[hybrid DFT (HSE06)] θ-alumina, defect pair of substitutional F on the O site and interstitial H, charge +1, spin 1/2, on the O site with 3 Al at a mean 1.83 Å, about C1 symmetry, nucleus: Al with 3 O at 1.73 to 1.77 Å, 1 F at 1.86 Å and 1 H at 1.98 Å, 1.98 Å from the atom with the most spin (remark: this charge is never the stable one): ²⁷Al quadrupolar coupling constant = 14.0 MHz, η = 0.27, integrated spin magnetization in the atom's Voronoi volume = 0.046 electrons, integrated s spin density inside the atomic PAW sphere = 0.006 electrons, atomic p spin population ρp (PAW sphere) = 0.020 electrons, atomic d spin population ρd (PAW sphere) = 0.014 electrons
[PBEsol on HSE06 geometries] wurtzite AlN (P63mc), Ge on Al's site next to Zr on Al's site, charge -1, spin 1/2, about Cs symmetry, nucleus: Al with 4 N at 1.85 to 1.90 Å, 3.34 Å from the atom with the most spin, mean of 2 alike: ²⁷Al quadrupolar coupling constant = -2.24 MHz, integrated spin magnetization in the atom's Voronoi volume = 0.007 electrons